* a regular O atom near the interface of amorphous SiO2 on amorphous InGaZnO4 (model 2), 1.8 Å into the amorphous SiO2 from interface 2, total charge +1, reaction: O-H → H on another O, sought towards the channel's middle: HSE06 + transition-state theory with a kT/h prefactor (remark: one path at one site in one model; not checked against measurements) log10 of the zero-point-corrected forward rate per second (at 125 °C) 3.4, log10 of the zero-point-corrected forward rate per second (at 400 °C) 7.5
* SiO2 on Si0.75Ge0.25(001) strained to Si, Si dangling bond (backed by two Si and one Ge, a model of the Pb1 centre) near the interface, 1.0 Å into the Si0.75Ge0.25 from interface 1, total charge 0, reaction: Si-H + H′2 → Si-H′ + HH′: RPBE + transition-state theory with a kT/h prefactor (remark: one path at one site in one model; the same calculation in HSE06 missed its lab check) log10 of the zero-point-corrected forward rate per second (at 125 °C) -17.6, log10 of the zero-point-corrected forward rate per second (at 400 °C) -4.9, log10 of the zero-point-corrected reverse rate per second (at 125 °C) -21.7, log10 of the zero-point-corrected reverse rate per second (at 400 °C) -7.3
* Si_3≡C• defect near the interface of SiO2 on the polar faces of 4H-SiC, 0.8 Å into the 4H-SiC from interface 2, the C face, (000-1), of 4H-SiC against SiO2, total charge 0, reaction: C• + HF → C-F + H: HSE06 + transition-state theory with a kT/h prefactor (remark: one path at one site in one model; not checked against measurements) log10 of the zero-point-corrected forward rate per second (at 125 °C) -20.4, log10 of the zero-point-corrected forward rate per second (at 400 °C) -6.5, log10 of the zero-point-corrected reverse rate per second (at 125 °C) 1.0, log10 of the zero-point-corrected reverse rate per second (at 400 °C) 6.1
* O₂Si≡Si• centre near the SiO2/Si(110) interface, 1.4 Å into the amorphous SiO2 from interface 1, total charge 0, reaction: Si• + NH3 → Si-NH2 + H: LC-ωPBE + transition-state theory with a kT/h prefactor (remark: one path at one site in one model; the released atom ends up bonded, not free; an end point may not be fully relaxed; more than one step, with one saddle converged; not checked against measurements) log10 of the zero-point-corrected forward rate per second (at 125 °C) 10.8, log10 of the zero-point-corrected forward rate per second (at 400 °C) 11.9